Calculated properties

| Crystal | Space group | Functional | Result |
|---|---|---|---|
| C14H15N5O | P-1 | r2SCAN+rVV10 | average QTAIM atomic volume of C 9.2 Å³; average QTAIM atomic volume of H 5.8 Å³; average QTAIM atomic volume of O 18.1 Å³; average QTAIM atomic volume of N 13.6 Å³ |
| Ca<sub>4</sub>Au<sub>3</sub>Si | Pmm2 | r²SCAN | average QTAIM atomic volume of Ca 14.8 Å³; average QTAIM atomic volume of Au 35.8 Å³; average QTAIM atomic volume of Si 33.1 Å³ |
| AgGaSnSe<sub>4</sub> | I-4 | r2SCAN+rVV10 | average QTAIM atomic volume of Ag 23.1 Å³; average QTAIM atomic volume of Ga 14.6 Å³; average QTAIM atomic volume of Sn 21.2 Å³; average QTAIM atomic volume of Se 31.6 Å³ |
| V4InGeC2 | P-6m2 | r²SCAN | average QTAIM atomic volume of V 9.5 Å³; average QTAIM atomic volume of In 21.5 Å³; average QTAIM atomic volume of Ge 18.3 Å³; average QTAIM atomic volume of C 11.0 Å³ |
| MnFeAl2 | Cmmm | r²SCAN | average QTAIM atomic volume of Mn 15.2 Å³; average QTAIM atomic volume of Fe 16.2 Å³; average QTAIM atomic volume of Al 11.1 Å³ |
| C<sub>16</sub>H<sub>12</sub>F<sub>2</sub>N<sub>2</sub>O<sub>2</sub> | P-1 | r2SCAN+rVV10 | average QTAIM atomic volume of C 9.0 Å³; average QTAIM atomic volume of H 6.0 Å³; average QTAIM atomic volume of O 16.3 Å³; average QTAIM atomic volume of N 18.2 Å³; average QTAIM atomic volume of F 15.9 Å³ |
| Sm<sub>2</sub>SiO<sub>4</sub>Se | Pbcm | r²SCAN | average QTAIM atomic volume of Sm 15.7 Å³; average QTAIM atomic volume of Si 2.8 Å³; average QTAIM atomic volume of O 13.4 Å³; average QTAIM atomic volume of Se 31.2 Å³ |
| Pt3Sn4 | C2/m | r²SCAN | average QTAIM atomic volume of Pt 22.0 Å³; average QTAIM atomic volume of Sn 20.1 Å³ |
| Zr<sub>2</sub>Se<sub>3</sub>S | Pmn2<sub>1</sub> | r2SCAN+rVV10 | average QTAIM atomic volume of Zr 13.0 Å³; average QTAIM atomic volume of Se 32.2 Å³; average QTAIM atomic volume of S 29.4 Å³ |
| MnFeCoSb | F-43m | r²SCAN | average QTAIM atomic volume of Mn 10.8 Å³; average QTAIM atomic volume of Fe 12.0 Å³; average QTAIM atomic volume of Co 12.1 Å³; average QTAIM atomic volume of Sb 17.4 Å³ |
| ScZn<sub>12</sub> | I4/mmm | r²SCAN | average QTAIM atomic volume of Sc 12.7 Å³; average QTAIM atomic volume of Zn 14.8 Å³ |
| rhombohedral NaPu2Br6 (sodium plutonium bromide) | #146 | r2SCAN+U | average QTAIM atomic volume of Na 10.0 Å³; average QTAIM atomic volume of Pu 23.5 Å³; average QTAIM atomic volume of Br 43.1 Å³ |